DFT results

rhombohedral BaTiO3 (space group R3m) by HSE06+D3 -> enthalpy of formation -3.4 eV/atom [lab value: BaTiO3 (P4mm): formation enthalpy = -397.6 kcal/mol, or -3.448 eV/atom (298 K)]
Tl2In2Te3 (space group R-3m), NSP calculation by r2SCAN+rVV10 -> enthalpy of formation -0.4 eV/atom
CaCu2O2 (space group I4_1/amd) by HSE -> enthalpy of formation -1.5 eV/atom
BeHI (space group Pna2_1) by r2SCAN+rVV10 -> enthalpy of formation -0.3 eV/atom
ordered ScMgHg0.5Cd1.5 (space group R3m) by GGA-PBEsol -> enthalpy of formation -0.3 eV/atom
Li2ZrN2 (space group P-3m1) by r²SCAN -> enthalpy of formation -1.3 eV/atom
NaNbN2 (space group Cm), NSP calculation by r²SCAN -> enthalpy of formation -1.0 eV/atom
Li2YS2 (space group P-3m1) by r2SCAN+rVV10 -> enthalpy of formation -1.8 eV/atom